crystal	space group	system	method	remark	result
ordered Mg₀.₅Zn₀.₅S	Cm	conduction-band electrons	HSE06 + SOC	-	thermopower at 900 K for a doping level of 1e+18 cm⁻³ -454 μV/K; thermopower at 900 K for a doping level of 1e+19 cm⁻³ -260 μV/K; thermopower at 900 K for a doping level of 1e+20 cm⁻³ -101 μV/K
chalcopyrite lithium aluminum ditelluride	-	hole transport	HSE06 + SOC	-	thermopower at 900 K for a doping level of 1e+18 cm⁻³ 667 μV/K; thermopower at 900 K for a doping level of 1e+19 cm⁻³ 470 μV/K; thermopower at 900 K for a doping level of 1e+20 cm⁻³ 281 μV/K; thermopower at 900 K for a doping level of 1e+21 cm⁻³ 120 μV/K
V2O5	Fdd2	holes	r2SCAN + SOC	The holes are so heavy that they may hop rather than move in bands, which the calculation assumes	thermopower at 900 K for a doping level of 1e+18 cm⁻³ 867 μV/K; thermopower at 900 K for a doping level of 1e+19 cm⁻³ 669 μV/K; thermopower at 900 K for a doping level of 1e+20 cm⁻³ 470 μV/K; thermopower at 900 K for a doping level of 1e+21 cm⁻³ 271 μV/K
Ca4Ti3O10	Pbca	holes	r2SCAN + SOC	The holes are so heavy that they may hop rather than move in bands, which the calculation assumes	thermopower at 900 K for a doping level of 1e+18 cm⁻³ 869 μV/K; thermopower at 900 K for a doping level of 1e+19 cm⁻³ 671 μV/K; thermopower at 900 K for a doping level of 1e+20 cm⁻³ 472 μV/K; thermopower at 900 K for a doping level of 1e+21 cm⁻³ 274 μV/K